Zn substituting for Cu paired with Cl substituting for O in cuprite (cuprous oxide) (most favourable atomic arrangement for each defect charge) was studied in HSEsol (remark: not checked against measurements), where its minimum principal component of the elastic dipole tensor for q = 0 (positive = expansive) equals 0.4 eV, its second-largest principal component of the elastic dipole tensor for charge state 0 (positive if the defect expands the lattice) equals 4.0 eV and its P<sub>1</sub> in the 0 charge state (elastic dipole principal values ordered P<sub>1</sub> ≥ P<sub>2</sub> ≥ P<sub>3</sub>, positive for dilatation of the crystal) equals 8.1 eV. Within PBEsol, the band of the Mo-O stretch of O bonded to Mo (one mode per cell) at the reacting site after the step MoO2Cl2 → MoO2Cl* + Cl* on bare rutile SnO2(110) (1.3 nm² cell) (remark: such values missed their lab check in r2SCAN+rVV10; the product may have lower forms) is found to have a harmonic frequency of 1025 cm⁻¹. Within r2SCAN+rVV10, the band of the O-H stretch of hydrogen-bonded OH bonded to Hf and Si (one mode per cell) at the reacting site before the step O-HfCl3* + Me2NNH2 → O-HfCl2(NHNMe2)* + HCl (earlier: HfCl4 binds at O-H and loses Cl as HCl) on α-cristobalite SiO<sub>2</sub>(101) slab bearing 4.9 single silanols (≡Si-OH) per square nanometer of surface (1.6 nm² surface cell) (remark: not checked against measurements) is found to have a surface-normal component of the infrared intensity per cell of 0.2 km/mol. Within HSE06 ΔSCF on r2SCAN geometries, an In atom (with a share of the trapped electrons; neighbours O at 2.17, 2.31, 2.37 and 2.47 Å; nearest metal Zn at 3.21 Å; 1.79 Å from the defect) at an O vacancy with one H 2.6 Å away (charge -1; as H on metal; the missing O was bonded to 3 In and 1 Zn; the metals nearest to the vacant site are In at 1.8 Å, Zn at 2.3 Å, In at 2.3 Å, In at 2.6 Å and Zn at 2.8 Å) in amorphous In-Ga-Zn oxide (In:Ga:Zn = 2:1:3) (remark: not checked against measurements; a learned potential made the glass; it may ionize in a larger cell; metals trap two of the electrons, and in HSE06 such forms are almost never as stable as charge +1; without the cell's charged background, about 0.2 eV higher per unit of positive charge) is found to have an In 3d core-level binding energy shift relative to the In average in the defect-free film of -0.75 eV. Mg substituting for Al paired with F substituting for O in sapphire (alumina) (charge -1, spin 1/2, about C1 symmetry, nucleus: O with 4 Al at 1.82 to 2.04 Å, 2.04 Å from the atom with the most spin) was studied in HSE06 (remark: this charge is never the stable one), where its spin-up minus spin-down p occupation in the atom's PAW sphere equals 0.044 electrons. Within BEEF-vdW on rev-vdW-DF2 geometries, an ordered monolayer of the alkyne C12H5F17 (C-H* + R-C≡CH → C-CH=CHR*, R = 1H,1H,2H,2H-perfluorodecyl) on fully H-terminated diamond (111), i.e. one H atop each top-layer C (coverage 2.61 molecules nm⁻², 1 per surface cell) (remark: this kind of calculation missed its lab check; such changes were mostly too negative) is found to have a work function change upon coating (vacuum level shift, no band bending) of 0.20 eV. the surface reaction SiHI<sub>2</sub>(a) → SiI<sub>2</sub>(a) + H(a) on the Si termination of HfSi(210) (unit cell axes b < c < a) was studied in r2SCAN+rVV10//rev-vdW-DF2 (remark: not checked against measurements; an adsorbate has partly split), where its reaction energy for separately adsorbed reactants and products equals 0.08 eV. An O atom (neighbours Ga at 1.77 Å (which has 4 O), Ga at 1.79 Å (4 O)) in amorphous In-Ga oxide (In:Ga = 1:1) (defect-free, quenched sample 8, 1 eV broadening, energy scale calibrated to ZnO's measured peak) was studied in LAK with a full core hole on r2SCAN geometries (remark: not checked against measurements; a learned potential made the glass), where its O K-edge absorption intensity at the top of peak 1 of 2 (as a cross section) equals 0.86 Mb and its maximum cross-section σ<sub>max</sub> of O K-edge absorption peak 2 of 2 equals 0.67 Mb. The reaction La-O + HBr → La-Br + H-O of one molecule with one La-O bond in La<sub>2</sub>O<sub>3</sub> (amorphous) (one representative 2.48 Å bond, the attacked lanthanum having 7 O neighbours and the leaving O having 4 La neighbours at 93°, 98° and 103° from the bond, before exposure to the molecule) was studied in r2SCAN+rVV10 (remark: a learned potential made the glass), where its attacked-La Bader charge equals 2.07 e and its Bader effective charge of the departing O atom equals -1.40 e. Within rev-vdW-DF2, MoI<sub>4</sub> adsorbed on the Mo(110) surface precovered with 10.7 × 10^14 H atoms/cm² (supercell area of 1.12 nm²) (remark: this method missed its lab check on clean surfaces; it may split as it lands) is found to have an adsorption energy (negative values indicate binding) of -5.71 eV. a shorted capacitor of polar (Pca21) Hf0.5Zr0.5O2 (001) between O-ended RuO2(100) electrodes (8 cation planes thick, ordered alloy, rutile RuO2 strained to fit the film, abrupt single-domain model, polarization counted from cubic fluorite, with 1/2 O removed for each outermost cation at its top interface, polarized away from the top interface) was studied in RPBE on r2SCAN+rVV10 geometries (remark: not checked against measurements; sensitive to spin), where its normal component of the electric field within the film (negative if directed against the polarisation) equals -1.9 MV/cm. polar o-HfO<sub>2</sub> with 6.25% of the cations replaced by Nd and 1.56% of the O sites left vacant as compensation (ε = +2% (biaxial), (111) film, Hf<sub>30</sub>Nd<sub>2</sub>O<sub>63</sub> SQS supercell, uniform P reversal along the tetragonal-mediated path) was studied in r2SCAN (remark: not checked against measurements; the tetragonal structure is no minimum here, so the path may pass by others), where its ΔE<sub>sw</sub> (switching barrier) equals 58.0 meV per formula unit, its E<sub>reversed</sub> − E<sub>initial</sub> (dopants fixed in place) equals 27.9 meV per formula unit and its P<sub>sp</sub> (half the switching charge along c) equals 40.6 μC/cm2. Within HISS, Ti substituting for B in cubic boron arsenide (space group F-43m) (N↑ − N↓ equivalent to 0 μB at q = +1 and 1 μB at q = 0, higher-lying local minimum at q = 0) (remark: it has rearranged away from the named sites) is found to have a total mass-weighted distortion ΔQ (+1/0) of 2.12 amu^½ Å and a maximum atomic displacement between charge states +1 and 0 of 0.27 Å. Within r2SCAN ΔSCF, a Mo atom (bonded to 1 O at 2.06 Å and 9 Mo at 2.59 to 3.24 Å; 4.3 Å from the defect's centre; in the electrode's outer plane) at N on O's site (1.0 Å outside the electrode's outer plane) in a stack of Mo(110)/amorphous Al<sub>2</sub>O<sub>3</sub>/Mo(110) with an excess of 6.2 O atoms nm⁻² (remark: atoms' shifts narrowly missed their lab check; one small model of the interface; the stack has a lower, rebuilt form; includes a wider rearrangement of the stack; atoms move off their sites) is found to have a Mo 3d5/2 BE (vs. E<sub>F</sub>, calibrated to one measured line) of 227.99 eV and a Mo 3d CLS vs. the average BE in the defect-free electrode interior of -0.08 eV. An O atom (neighbours Ga at 1.88 Å (which has 4 O), Zn at 1.97 Å (4 O), Zn at 2.08 Å (4 O), In at 2.18 Å (6 O)) in amorphous In-Ga-Zn oxide (In:Ga:Zn = 4:2:3) (defect-free, quenched sample 5, 1 eV broadening, energy scale calibrated to ZnO's measured peak) was studied in r2SCAN with a full core hole (remark: such values missed their lab check; a learned potential made the glass), where its oxygen K-edge XAS onset (0.25 Mb cross-section threshold) equals 532.52 eV, its O K-edge XAS centroid (528–548 eV) equals 538.53 eV, its position of the 1st of 3 absorption peaks at the O K edge equals 534.6 eV, its energy of the 2nd of 3 maxima in the oxygen K-edge X-ray absorption spectrum equals 537.8 eV and its O K-edge XAS peak energy E<sub>peak</sub> (3rd of 3) equals 543.4 eV. Within r2SCAN, Zn substituting for Cu at the (112)[1-10] symmetric tilt grain boundary in θ-CuAl2 (most stable site, one solute atom per 0.83 nm²) is found to have a distance from the Zn solute to the nearest Cu atom of 2.44 Å, a distance from the Zn solute to the nearest Al atom of 2.50 Å, a q<sub>Bader</sub> of the Zn solute of -0.79 e and a Voronoi volume of the Zn solute of 14.7 Å3. The reaction O-H* + ZrBr4 → O-ZrBr3* + HBr (first ligand exchange) on hydroxylated monoclinic HfO2(-111), with 2.3 terminal OH and 2.3 bridging OH per nm² (1.31 nm² cell) was studied in HSE06-D3(BJ)//r2SCAN+rVV10 (remark: other bonds change too), where its theoretical gap between the highest occupied and lowest unoccupied levels of the thin slab at the transition state (surface states included) equals 4.94 eV, its theoretical post-reaction bandgap of the thin slab with surface states included and any volatile product desorbed equals 4.94 eV, its post-reaction HOMO level of the slab relative to E<sub>vac</sub> (any gaseous by-product removed) equals -7.97 eV and its lowest unoccupied orbital energy of the slab on the vacuum scale after the step, once any gaseous product has left equals -3.03 eV. F in an interstitial position in hexagonal gallium nitride (defect charge of -1) was studied in PBEsol (partly with r2SCAN force constants) + T-matrix (remark: not checked against measurements; the defect's scattering is probably a little low; a charged defect's resonance can depend on the cell's size), where its lowest resonance frequency of phonon scattering from scattering phase shifts, sharp and broad resonances alike equals 7.3 THz. Si on Mo's site paired with one Mo vacancy in MoSi2 (space group I4/mmm) was studied in PBEsol (remark: not checked against measurements; may not be converged with the cell's size), where its association energy for Mo vacancy and Si on Mo's site (positive = bound) equals 0.34 eV. the reaction AlH2(Me-amd)* → AlH2* + Me-amd* on Cu(111) (Me-amd: N,N'-dimethylacetamidinate) was studied in harmonic transition-state theory on r2SCAN+rVV10//rev-vdW-DF2 (remark: the same calculation in rev-vdW-DF2 missed its lab check on barriers; DFT didn't follow the whole path), where its log10 of the forward rate constant in s⁻¹ at 200 °C equals 6.9, its log10 of the forward rate constant in s⁻¹ at 300 °C equals 8.0, its log10 of the forward rate constant in s⁻¹ at 400 °C equals 8.8 and its log10 of the reactive uptake coefficient per gas-surface collision at T = 300 °C equals 0.0. An O atom (bonded to 3 In and 1 Zn at 1.96 to 2.25 Å) in a-In–Ga–Zn–O with cation ratio In:Ga:Zn = 3:2:1 (non-defective cell, melt-quench realization 6) was studied in LAK on r2SCAN geometries (remark: such values missed their lab check; a learned potential made the glass), where its ¹⁷O QCC (C_Q) equals 2.58 MHz. Within optB88-vdW//rev-vdW-DF2, the H-elimination step cyclo[C(CHCH<sub>2</sub>)CHCHCHCH]* → cyclo[C(CHCH)CHCHCHCH]* + H* on an Rh(100) slab (remark: the same calculation in rev-vdW-DF2 missed its lab check) is found to have a forward activation barrier from the adsorbed reactant of 0.60 eV. Within r2SCAN ΔSCF on HSE06 geometries, a Hf atom (bonded to 5 O at 1.97 to 2.22 Å; 2.3 Å from the defect's centre; 1.4 Å into the amorphous HfO2 from the SiO2/HfO2 interface nearest the channel's upper face) at an O vacancy (charge 0; 0.6 Å into the amorphous SiO2 from the SiO2/HfO2 interface nearest the channel's upper face) in a stack of HfO<sub>2</sub>/SiO<sub>2</sub> (IL)/Si(110) (remark: atoms' shifts narrowly missed their lab check; one small model of the interface; a final state kept from drawing electrons into an empty level; the frozen core made Hf's shifts 21% too large in test molecules) is found to have a Hf 4f core-electron binding energy shift (ΔCEBE), zeroed at the interior average of the amorphous HfO<sub>2</sub> film without the defect of -0.02 eV. Cu substituting for Ti in anatase titanium dioxide (space group I4<sub>1</sub>/amd) (overall spin moment 4 μB when the defect charge is +1, 3 μB when it is 0) was studied in r2SCAN (remark: the same atoms are lower as another defect; from an extrapolated curve; such values missed their lab check), where its ΔE<sub>rel</sub> at q = +1, initial geometry q = 0 equals 0.67 eV and its Huang–Rhys factor S for relaxation in charge state +1 from the geometry of charge state 0 equals 16. Pt in an interstitial position in orthorhombic tantalum(V) nitride was studied in r2SCAN with HSE06 band edges (remark: a lower state may be missing; a further charge may be stable; a charge may not be stable), where its most positive stable charge state equals 4 e. The N self-interstitial paired with Si substituting for Al in wurtzite aluminum nitride (space group P6<sub>3</sub>mc) (charge -1, spin 1/2, about C1 symmetry, nucleus: N with 1 Si at 1.82 Å and 3 Al at 1.89 to 1.90 Å, 1.82 Å from the atom with the most spin, mean of 2 alike) was studied in PBEsol on HSE06 geometries (remark: this charge is never the stable one), where its ¹⁴N Fermi contact hyperfine constant equals 45.3 MHz, its ¹⁴N anisotropic hyperfine constant b (A∥ = a + 2b) equals 2.67 MHz, its e²Qq/h (¹⁴N) equals 0.91 MHz and its net spin within the atom's Voronoi cell equals 0.073 electrons. Within PBEsol, an atomic Cl adsorbate on the (110)-oriented surface of ruthenium aluminide (space group Pm-3m) (unreconstructed vicinal (5 4 -1) surface, step along [1-11], 10.9 Å terraces, one Cl per 10.3 Å of step, Cl at the step bonded to 1 terrace Al, 1 terrace Ru and 1 step-edge Ru) is found to have a height relative to the unrelaxed step edge of 1.86 Å, a Δx from the unrelaxed step edge (+x towards the lower terrace) of -1.63 Å and a closest Cl-Al contact of 2.43 Å. Within rev-vdW-DF2, an antiparallel bilayer of CdCl2 on HfSe2 midway between AbC AcB and AbC BaC stacking (sites lettered from the bottom, anions in capitals, strained to a common lattice) (remark: not checked against measurements) is found to have a ΔV (top vacuum − bottom vacuum) of 49.5 mV. the elementary step Ir(CF<sub>3</sub>C(O)CC(CF<sub>3</sub>)O)(ads) → Ir(ads) + CF<sub>3</sub>C(O)CC(CF<sub>3</sub>)O(ads) on the Ir(100) surface was studied in harmonic transition-state theory on rev-vdW-DF2 (remark: this method missed its lab check on barriers), where its log10 of the forward rate constant in s⁻¹ at 200 °C equals 3.1, its log10 of the forward rate constant in s⁻¹ at 300 °C equals 5.0, its log10 of the forward rate constant in s⁻¹ at 400 °C equals 6.3 and its base-10 logarithm of the per-site reverse rate constant in s⁻¹ at 300 °C and unit coverages equals 4.8. Within transition-state theory with Eckart tunneling on CCSD(T)//ωB97X-D3(BJ), the metathesis reaction BCl<sub>2</sub>CH<sub>3</sub> + Al(CH<sub>3</sub>)<sub>3</sub> → BCl(CH<sub>3</sub>)<sub>2</sub> + Al(CH<sub>3</sub>)<sub>2</sub>Cl in the gas phase (remark: not checked against measurements; overstated, as the saddle lies below the reactants) is found to have a log10 of the high-pressure-limit rate constant (cm³ molecule⁻¹ s⁻¹) at 100 °C of -15.2, a log10 of the high-pressure-limit rate constant (cm³ molecule⁻¹ s⁻¹) at 200 °C of -15.1, a log10 of the high-pressure-limit rate constant (cm³ molecule⁻¹ s⁻¹) at 300 °C of -15.0 and a log10 of the high-pressure-limit rate constant (cm³ molecule⁻¹ s⁻¹) at 400 °C of -14.9. Within HSE06, Ga_Si near the Si<sub>3</sub>N<sub>4</sub>/Al<sub>0.25</sub>Ga<sub>0.75</sub>N polar-face interfaces (2.8 Å into the amorphous Si3N4 from interface 2, the N face, (000-1), of Al0.25Ga0.75N against Si3N4, at a site bonded to 4 N) (remark: one site in one model; a metastable level; involves a charge at which the stack's own anions bond to each other; not converged with the cell's size; this method missed its lab check) is found to have a trap energy E<sub>T</sub> − E<sub>V</sub> for the +1/0 transition, with respect to the Al<sub>0.25</sub>Ga<sub>0.75</sub>N valence band of 2.19 eV, a CTL (+1/0) depth below the Al<sub>0.25</sub>Ga<sub>0.75</sub>N CBM of 1.53 eV, an E<sub>t</sub> − E<sub>v</sub> (+1/0), a-Si<sub>3</sub>N<sub>4</sub> of 1.59 eV and a (+1/0) charge transition level below the CBM of amorphous Si<sub>3</sub>N<sub>4</sub> of 2.85 eV. An In atom (bonded to 4 O; to 5 O without the defect; 2.31 Å from the defect) at an O vacancy (charge +2; the missing O was bonded to 2 In and 2 Zn; nearest metals Zn at 2.1 Å, In at 2.2 Å, In at 2.3 Å, Zn at 2.4 Å and Zn at 3.2 Å) in a-In–Ga–Zn–O with cation ratio In:Ga:Zn = 5:1:6 was studied in LAK on r2SCAN geometries (remark: such values missed their lab check, which had only other elements; a learned potential made the glass), where its ¹¹⁵In C_Q equals -212 MHz.